Simulation summary

Formula, Space group, Functional, Formation energy [eV per atom]
monoclinic Ba₄YPt₃O₁₂, "C2/m, No. 12", r2SCAN meta-GGA, -2.12
triclinic NiP₄O₁₂, "P1̄, No. 2", r²SCAN+U, -1.97